Crystal & Symmetry & System & Functional & Strain energy [meV atom⁻¹] & Longitudinal stress in uniaxial tension (+) or compression (−) [GPa] \\
\hline
MnSnNP & P3m1 & uniaxially strained by +1% along [1$\bar{1}$00] & MACE-MPA-0 (machine-learned potential) & 0.234 & 0.440 \\